Relaxed structures from a DFT study of these cases:
- a 2-atom Fe cluster on β-Si3N4(10-10) with 4.5 NH2 and 4.5 NH per nm²
- a single Fe adatom on β-Si3N4(10-10) with 4.5 NH2 and 4.5 NH per nm²
- a 3-atom Fe cluster on β-Si3N4(10-10) with 4.5 NH2 and 4.5 NH per nm²
- a 4-atom Fe cluster on β-Si3N4(10-10) with 4.5 NH2 and 4.5 NH per nm²
- a 5-atom Fe cluster on β-Si3N4(10-10) with 4.5 NH2 and 4.5 NH per nm²
- a 6-atom Fe cluster on β-Si3N4(10-10) with 4.5 NH2 and 4.5 NH per nm²

They can include metastable forms and reference structures, such as a clean host or a free molecule. Learned potentials proposed many of the starting structures, and made any amorphous part.

A slab (Fe6H30N54Si36, net moment 20 μB), relaxed in r2SCAN+rVV10 with the first 48 atoms held:
126
Lattice="11.5584 0 0 -1.5723 11.451 0 0 0 27.6" pbc="T T F"
H 10.956 0.417 2
H 8.768 2.326 2
H 6.58 4.234 2
H 4.391 6.142 2
H 2.203 8.051 2
H 0.014 9.96 2
H 4.838 0.961 3.159
H 2.649 2.87 3.159
H 0.461 4.778 3.159
H 9.831 6.686 3.159
H 7.642 8.595 3.159
H 5.454 10.504 3.159
Si 10.872 0.317 3.477
Si 8.683 2.225 3.477
Si 6.495 4.134 3.477
Si 4.306 6.042 3.477
Si 2.118 7.951 3.477
Si -0.071 9.859 3.477
N 5.232 0.477 3.956
N 9.247 0.663 3.975
N 3.044 2.386 3.956
N 7.058 2.571 3.975
N 0.855 4.294 3.956
N 4.87 4.48 3.975
N 10.225 6.203 3.956
N 2.681 6.388 3.975
N 8.037 8.111 3.956
N 0.493 8.297 3.975
N 5.848 10.02 3.956
N 9.863 10.205 3.975
N 0.355 1.511 4.179
N 9.725 3.42 4.179
N 7.536 5.328 4.179
N 5.348 7.237 4.179
N 3.159 9.145 4.179
N 0.971 11.054 4.179
Si 1.998 1.186 4.629
Si -0.19 3.095 4.629
Si 9.18 5.004 4.629
Si 6.991 6.912 4.629
Si 4.803 8.82 4.629
Si 2.614 10.729 4.629
Si 6.138 1.516 4.997
Si 3.95 3.425 4.997
Si 1.761 5.333 4.997
Si -0.427 7.242 4.997
Si 8.943 9.15 4.997
Si 6.754 11.059 4.997
N 2.872 4.409 5.945
N 0.689 6.329 5.936
N 10.065 8.23 5.937
N 7.866 10.132 5.947
N 7.256 0.598 5.955
N 5.067 2.509 5.954
N 2.107 1.278 6.355
N -0.076 3.186 6.359
N 9.311 5.126 6.367
N 7.091 7.008 6.358
N 4.905 8.911 6.354
N 2.716 10.815 6.358
Si 3.229 0.365 7.309
Si 1.042 2.261 7.313
Si 10.409 4.171 7.306
Si 8.212 6.086 7.306
Si 6.022 7.995 7.312
Si 3.847 9.904 7.309
Si 7.387 0.737 7.687
Si 5.198 2.647 7.685
Si 3.003 4.546 7.668
Si 0.834 6.475 7.651
Si 10.2 8.383 7.653
Si 7.995 10.271 7.672
N 2.45 6.128 8.114
N 0.287 8.057 8.111
N 9.638 9.937 8.118
N 9.027 0.387 8.167
N 6.836 2.315 8.174
N 4.629 4.224 8.161
N 4.139 1.441 8.285
N 1.929 3.36 8.294
N -0.225 5.257 8.312
N 9.161 7.148 8.307
N 6.977 9.036 8.288
N 4.77 10.969 8.282
N 0.15 1.241 8.39
N 9.509 3.139 8.355
N 7.305 5.062 8.357
N 5.128 6.981 8.395
N 2.956 8.872 8.386
N 0.749 10.798 8.385
Si 1.331 9.239 8.842
Si 10.068 1.585 8.874
Si 7.897 3.517 8.87
Si 5.687 5.402 8.874
Si 3.493 7.286 8.86
Si -0.898 11.116 8.86
H 0.293 4.707 9.002
H 8.583 7.534 9.057
H 2.095 3.06 9.245
H 4.188 1.225 9.27
H 6.755 9.06 9.275
H 4.699 10.853 9.283
Fe 10.259 6.192 9.985
N 3.311 6.996 10.532
N -1.153 10.897 10.533
N 9.849 1.537 10.576
N 7.837 3.439 10.617
N 5.668 5.161 10.574
N 1.273 9.168 10.607
H 8.178 2.529 10.937
H 6.887 3.631 10.941
H 2.433 6.641 10.92
H 10.168 9.979 10.919
H 10.126 0.663 11.005
H 4.763 5.303 11.004
H 2.177 8.931 11.003
H 0.937 10.037 11.008
H 10.282 2.313 11.08
H 6.375 5.693 11.086
H 0.754 0.081 11.242
H 3.908 7.394 11.241
Fe -0.036 7.692 11.518
Fe 9.086 4.899 11.57
Fe 9.206 7.231 11.845
Fe -0.186 5.343 11.896
Fe 10.627 6.723 13.553

A slab (Fe6H30N54Si36, net moment 18 μB), relaxed in PBEsol with the first 48 atoms held:
126
Lattice="11.5584 0 0 -1.5723 11.451 0 0 0 27.6" pbc="T T F"
H 10.956 0.417 2
H 8.768 2.326 2
H 6.58 4.234 2
H 4.391 6.142 2
H 2.203 8.051 2
H 0.014 9.96 2
H 4.838 0.961 3.159
H 2.649 2.87 3.159
H 0.461 4.778 3.159
H 9.831 6.686 3.159
H 7.642 8.595 3.159
H 5.454 10.504 3.159
Si 10.872 0.317 3.477
Si 8.683 2.225 3.477
Si 6.495 4.134 3.477
Si 4.306 6.042 3.477
Si 2.118 7.951 3.477
Si -0.071 9.859 3.477
N 5.232 0.477 3.956
N 9.247 0.663 3.975
N 3.044 2.386 3.956
N 7.058 2.571 3.975
N 0.855 4.294 3.956
N 4.87 4.48 3.975
N 10.225 6.203 3.956
N 2.681 6.388 3.975
N 8.037 8.111 3.956
N 0.493 8.297 3.975
N 5.848 10.02 3.956
N 9.863 10.205 3.975
N 0.355 1.511 4.179
N 9.725 3.42 4.179
N 7.536 5.328 4.179
N 5.348 7.237 4.179
N 3.159 9.145 4.179
N 0.971 11.054 4.179
Si 1.998 1.186 4.629
Si -0.19 3.095 4.629
Si 9.18 5.004 4.629
Si 6.991 6.912 4.629
Si 4.803 8.82 4.629
Si 2.614 10.729 4.629
Si 6.138 1.516 4.997
Si 3.95 3.425 4.997
Si 1.761 5.333 4.997
Si -0.427 7.242 4.997
Si 8.943 9.15 4.997
Si 6.754 11.059 4.997
N 7.252 0.591 5.953
N 5.073 2.512 5.957
N 2.897 4.435 5.967
N 0.707 6.343 5.964
N 10.059 8.239 5.961
N 7.871 10.143 5.958
N 2.103 1.274 6.349
N -0.085 3.183 6.348
N 9.295 5.093 6.352
N 7.108 7.005 6.365
N 4.919 8.917 6.37
N 2.723 10.817 6.358
Si 3.242 0.38 7.308
Si 1.048 2.277 7.302
Si 10.427 4.183 7.309
Si 8.255 6.101 7.313
Si 6.065 8.021 7.322
Si 3.861 9.926 7.321
Si 7.387 0.734 7.682
Si 5.196 2.623 7.691
Si 3.001 4.533 7.712
Si 0.801 6.458 7.707
Si 10.172 8.38 7.697
Si 8.007 10.294 7.691
N 9.024 0.422 8.16
N 6.84 2.31 8.16
N 4.655 4.207 8.221
N 2.454 6.125 8.229
N 0.257 8.051 8.188
N 9.64 9.964 8.193
N 4.161 1.42 8.299
N 1.963 3.322 8.28
N -0.239 5.25 8.288
N 9.14 7.165 8.327
N 6.975 9.076 8.307
N 4.777 10.978 8.305
N 0.148 1.26 8.379
N 9.534 3.163 8.399
N 7.354 5.053 8.373
N 5.162 6.987 8.424
N 2.957 8.896 8.421
N 0.766 10.8 8.374
Si 7.904 3.477 8.849
Si 5.736 5.417 8.844
Si 10.087 1.587 8.877
Si 3.53 7.335 8.886
Si 1.321 9.243 8.858
Si -0.854 11.157 8.872
H 9.413 6.791 9.244
H 3.923 1.507 9.305
H 1.909 3.233 9.316
H -0.183 5.091 9.315
H 7.14 8.773 9.265
H 4.505 11.043 9.285
N 10.046 1.306 10.585
N 7.708 3.329 10.575
N 5.674 5.212 10.608
Fe 2.104 5.568 10.605
N 3.416 7.2 10.646
N 1.129 9.099 10.615
N -0.824 10.985 10.608
Fe 3.973 4.094 10.765
H 6.465 4.543 10.841
H 0.258 9.697 10.828
H 7.148 2.557 10.944
Fe 0.382 7.179 10.942
H 1.342 0.281 11.017
H 9.123 1.266 11.015
H 9.793 11.134 10.996
H 10.657 1.921 11.138
H 5.863 6.064 11.145
H 2.917 7.956 11.118
H 1.872 9.582 11.14
H 8.5 3.555 11.179
H 4.264 6.977 11.164
Fe 3.508 2.197 11.704
Fe 1.806 3.614 11.799
Fe 0.129 5.249 11.822

A slab (Fe6H30N54Si36, net moment 18 μB), relaxed in rev-vdW-DF2 with the first 48 atoms held:
126
Lattice="11.5584 0 0 -1.5723 11.451 0 0 0 27.6" pbc="T T F"
H 10.956 0.417 2
H 8.768 2.326 2
H 6.58 4.234 2
H 4.391 6.142 2
H 2.203 8.051 2
H 0.014 9.96 2
H 4.838 0.961 3.159
H 2.649 2.87 3.159
H 0.461 4.778 3.159
H 9.831 6.686 3.159
H 7.642 8.595 3.159
H 5.454 10.504 3.159
Si 10.872 0.317 3.477
Si 8.683 2.225 3.477
Si 6.495 4.134 3.477
Si 4.306 6.042 3.477
Si 2.118 7.951 3.477
Si -0.071 9.859 3.477
N 5.232 0.477 3.956
N 9.247 0.663 3.975
N 3.044 2.386 3.956
N 7.058 2.571 3.975
N 0.855 4.294 3.956
N 4.87 4.48 3.975
N 10.225 6.203 3.956
N 2.681 6.388 3.975
N 8.037 8.111 3.956
N 0.493 8.297 3.975
N 5.848 10.02 3.956
N 9.863 10.205 3.975
N 0.355 1.511 4.179
N 9.725 3.42 4.179
N 7.536 5.328 4.179
N 5.348 7.237 4.179
N 3.159 9.145 4.179
N 0.971 11.054 4.179
Si 1.998 1.186 4.629
Si -0.19 3.095 4.629
Si 9.18 5.004 4.629
Si 6.991 6.912 4.629
Si 4.803 8.82 4.629
Si 2.614 10.729 4.629
Si 6.138 1.516 4.997
Si 3.95 3.425 4.997
Si 1.761 5.333 4.997
Si -0.427 7.242 4.997
Si 8.943 9.15 4.997
Si 6.754 11.059 4.997
N 7.25 0.589 5.956
N 5.069 2.508 5.958
N 2.892 4.429 5.964
N 0.701 6.336 5.962
N 10.057 8.235 5.963
N 7.869 10.14 5.96
N 2.102 1.275 6.357
N -0.082 3.187 6.355
N 9.296 5.096 6.358
N 7.101 7.003 6.371
N 4.908 8.908 6.377
N 2.718 10.814 6.365
Si 3.244 0.386 7.322
Si 1.054 2.288 7.318
Si 10.433 4.192 7.321
Si 8.256 6.105 7.325
Si 6.064 8.024 7.334
Si 3.862 9.93 7.333
Si 7.394 0.745 7.686
Si 5.204 2.642 7.692
Si 3.012 4.552 7.705
Si 0.818 6.47 7.701
Si 10.186 8.389 7.699
Si 8.015 10.303 7.694
N 9.034 0.434 8.16
N 6.848 2.324 8.166
N 4.67 4.234 8.194
N 2.475 6.149 8.202
N 0.277 8.065 8.175
N 9.654 9.978 8.187
N 4.167 1.437 8.303
N 1.976 3.342 8.29
N -0.219 5.261 8.294
N 9.154 7.172 8.324
N 6.979 9.088 8.311
N 4.78 10.99 8.314
N 0.163 1.28 8.42
N 9.548 3.18 8.431
N 7.365 5.071 8.413
N 0.779 10.818 8.416
N 5.172 7.001 8.463
N 2.967 8.911 8.455
Si 10.092 1.596 8.899
Si 7.912 3.487 8.874
Si 5.738 5.42 8.869
Si 3.531 7.34 8.896
Si 1.324 9.248 8.88
Si -0.851 11.165 8.899
H 3.959 1.473 9.312
H 1.903 3.26 9.318
H -0.188 5.103 9.315
H 9.34 6.858 9.282
H 7.03 8.876 9.306
H 4.52 11.044 9.298
N 10.007 1.286 10.602
N 7.708 3.313 10.596
N 5.656 5.209 10.643
N 1.122 9.061 10.641
N -0.861 10.952 10.633
N 3.4 7.185 10.67
H 6.443 4.549 10.879
Fe 2.101 5.526 10.918
H 0.244 9.626 10.855
H 9.078 1.204 11.008
H 7.155 2.535 10.96
H 9.753 11.055 11.016
H 1.292 0.223 11.094
Fe 3.984 4.052 11.055
H 2.912 7.963 11.115
H 10.593 1.881 11.199
H 8.487 3.547 11.213
H 5.86 6.063 11.172
H 4.28 7.046 11.165
Fe 0.334 7.146 11.176
H 1.843 9.568 11.175
Fe 3.523 2.078 11.85
Fe 1.75 3.486 11.908
Fe 0.016 5.13 11.922

A slab (Fe6H30N54Si36, net moment 18 μB), relaxed in PBEsol with the first 48 atoms held:
126
Lattice="11.5584 0 0 -1.5723 11.451 0 0 0 27.6" pbc="T T F"
H 10.956 0.417 2
H 8.768 2.326 2
H 6.58 4.234 2
H 4.391 6.142 2
H 2.203 8.051 2
H 0.014 9.96 2
H 4.838 0.961 3.159
H 2.649 2.87 3.159
H 0.461 4.778 3.159
H 9.831 6.686 3.159
H 7.642 8.595 3.159
H 5.454 10.504 3.159
Si 10.872 0.317 3.477
Si 8.683 2.225 3.477
Si 6.495 4.134 3.477
Si 4.306 6.042 3.477
Si 2.118 7.951 3.477
Si -0.071 9.859 3.477
N 5.232 0.477 3.956
N 9.247 0.663 3.975
N 3.044 2.386 3.956
N 7.058 2.571 3.975
N 0.855 4.294 3.956
N 4.87 4.48 3.975
N 10.225 6.203 3.956
N 2.681 6.388 3.975
N 8.037 8.111 3.956
N 0.493 8.297 3.975
N 5.848 10.02 3.956
N 9.863 10.205 3.975
N 0.355 1.511 4.179
N 9.725 3.42 4.179
N 7.536 5.328 4.179
N 5.348 7.237 4.179
N 3.159 9.145 4.179
N 0.971 11.054 4.179
Si 1.998 1.186 4.629
Si -0.19 3.095 4.629
Si 9.18 5.004 4.629
Si 6.991 6.912 4.629
Si 4.803 8.82 4.629
Si 2.614 10.729 4.629
Si 6.138 1.516 4.997
Si 3.95 3.425 4.997
Si 1.761 5.333 4.997
Si -0.427 7.242 4.997
Si 8.943 9.15 4.997
Si 6.754 11.059 4.997
N 2.875 4.413 5.947
N 0.695 6.333 5.929
N 10.06 8.23 5.94
N 7.26 0.61 5.966
N 5.074 2.517 5.963
N 7.867 10.138 5.956
N 2.121 1.271 6.369
N -0.062 3.184 6.366
N 9.31 5.117 6.365
N 7.084 6.998 6.36
N 4.905 8.905 6.368
N 2.72 10.807 6.373
Si 3.244 0.364 7.338
Si 1.058 2.263 7.326
Si 10.419 4.18 7.306
Si 8.223 6.097 7.312
Si 6.036 7.999 7.33
Si 3.857 9.907 7.337
Si 0.85 6.488 7.642
Si 7.398 0.752 7.707
Si 5.213 2.657 7.702
Si 3.021 4.561 7.67
Si 10.2 8.382 7.661
Si 8.004 10.273 7.687
N 2.473 6.148 8.104
N 0.303 8.072 8.078
N 9.652 9.946 8.137
N 9.039 0.398 8.188
N 6.851 2.333 8.223
N 4.642 4.236 8.173
N 4.142 1.456 8.322
N 1.94 3.374 8.328
N -0.149 5.219 8.315
N 9.197 7.129 8.291
N 6.974 9.052 8.31
N 4.765 10.992 8.317
N 0.17 1.25 8.422
N 9.525 3.151 8.369
N 7.317 5.08 8.379
N 5.145 6.995 8.441
N 2.973 8.893 8.463
N 0.775 10.808 8.458
H 0.52 4.569 8.79
Si 10.081 1.597 8.899
Si 7.925 3.549 8.908
Si 5.7 5.411 8.904
Si 3.504 7.29 8.899
Si 1.321 9.221 8.882
Si -0.889 11.12 8.901
H 4.406 1.073 9.23
H 2.278 2.945 9.192
H 8.855 7.284 9.286
H 7.072 8.799 9.298
H 4.966 10.654 9.258
Fe 10.443 6.07 9.925
N 9.854 1.582 10.61
N 5.674 5.151 10.61
N 3.28 6.95 10.569
N -1.181 10.896 10.578
N 7.9 3.536 10.679
N 1.142 9.035 10.66
H 2.376 6.575 10.903
H 10.101 9.965 10.936
H 10.154 0.706 11.047
H 8.275 2.621 11.004
H 6.923 3.714 10.989
H 4.748 5.316 11.016
H 10.303 2.38 11.087
H 6.375 5.718 11.117
H 2.047 8.748 11.061
H 0.848 9.933 11.066
H 0.75 0.059 11.307
H 3.842 7.358 11.314
Fe -0.213 7.653 11.394
Fe 9.036 5.022 11.474
Fe 9.126 7.278 11.619
Fe -0.351 5.468 12.041
Fe 9.972 6.577 13.524

A slab (Fe6H30N54Si36, net moment 18 μB), relaxed in rev-vdW-DF2 with the first 48 atoms held:
126
Lattice="11.5584 0 0 -1.5723 11.451 0 0 0 27.6" pbc="T T F"
H 10.956 0.417 2
H 8.768 2.326 2
H 6.58 4.234 2
H 4.391 6.142 2
H 2.203 8.051 2
H 0.014 9.96 2
H 4.838 0.961 3.159
H 2.649 2.87 3.159
H 0.461 4.778 3.159
H 9.831 6.686 3.159
H 7.642 8.595 3.159
H 5.454 10.504 3.159
Si 10.872 0.317 3.477
Si 8.683 2.225 3.477
Si 6.495 4.134 3.477
Si 4.306 6.042 3.477
Si 2.118 7.951 3.477
Si -0.071 9.859 3.477
N 5.232 0.477 3.956
N 9.247 0.663 3.975
N 3.044 2.386 3.956
N 7.058 2.571 3.975
N 0.855 4.294 3.956
N 4.87 4.48 3.975
N 10.225 6.203 3.956
N 2.681 6.388 3.975
N 8.037 8.111 3.956
N 0.493 8.297 3.975
N 5.848 10.02 3.956
N 9.863 10.205 3.975
N 0.355 1.511 4.179
N 9.725 3.42 4.179
N 7.536 5.328 4.179
N 5.348 7.237 4.179
N 3.159 9.145 4.179
N 0.971 11.054 4.179
Si 1.998 1.186 4.629
Si -0.19 3.095 4.629
Si 9.18 5.004 4.629
Si 6.991 6.912 4.629
Si 4.803 8.82 4.629
Si 2.614 10.729 4.629
Si 6.138 1.516 4.997
Si 3.95 3.425 4.997
Si 1.761 5.333 4.997
Si -0.427 7.242 4.997
Si 8.943 9.15 4.997
Si 6.754 11.059 4.997
N 0.692 6.33 5.936
N 10.062 8.23 5.942
N 7.259 0.606 5.969
N 5.073 2.513 5.968
N 2.872 4.41 5.954
N 7.866 10.134 5.957
N 2.11 1.268 6.37
N -0.071 3.182 6.369
N 9.31 5.123 6.374
N 7.082 7.001 6.365
N 4.899 8.906 6.37
N 2.713 10.807 6.374
Si 3.241 0.369 7.342
Si 1.056 2.269 7.335
Si 10.421 4.182 7.319
Si 8.221 6.101 7.322
Si 6.033 8.005 7.337
Si 3.855 9.912 7.342
Si 7.404 0.758 7.712
Si 5.219 2.664 7.709
Si 3.022 4.565 7.681
Si 0.856 6.497 7.651
Si 10.212 8.4 7.662
Si 8.01 10.285 7.69
N 2.478 6.158 8.117
N 0.312 8.086 8.091
N 9.663 9.963 8.134
N 9.049 0.41 8.187
N 6.86 2.342 8.227
N 4.651 4.247 8.178
N 4.151 1.458 8.316
N 1.946 3.376 8.322
N -0.181 5.255 8.321
N 9.184 7.158 8.307
N 6.986 9.055 8.31
N 4.778 10.99 8.313
N 9.536 3.163 8.406
N 7.326 5.092 8.412
N 0.176 1.265 8.453
N 5.152 7.008 8.463
N 2.977 8.904 8.479
N 0.78 10.82 8.476
Si 10.085 1.601 8.922
Si 7.928 3.553 8.934
Si 5.702 5.419 8.924
Si 3.508 7.301 8.92
Si 1.328 9.235 8.906
Si -0.883 11.132 8.92
H 0.388 4.672 8.956
H 8.723 7.433 9.199
H 4.244 1.205 9.299
H 2.143 3.048 9.269
H 6.916 8.943 9.324
H 4.802 10.793 9.313
Fe 10.344 6.147 9.961
N 9.835 1.536 10.632
N 5.653 5.138 10.63
N 3.287 6.964 10.59
N -1.175 10.887 10.594
N 7.891 3.512 10.709
N 1.165 9.057 10.69
H 2.399 6.575 10.938
H 10.068 0.634 11.05
H 8.241 2.592 11.029
H 6.921 3.686 11.025
H 4.721 5.237 11.035
H 10.1 9.961 10.952
H 2.075 8.811 11.096
H 0.845 9.945 11.094
H 10.305 2.287 11.157
H 6.321 5.707 11.172
H 0.717 0.061 11.33
H 3.869 7.346 11.332
Fe -0.173 7.616 11.455
Fe 9.074 4.968 11.57
Fe 9.148 7.244 11.794
Fe -0.27 5.389 12.017
Fe 10.056 6.35 13.635
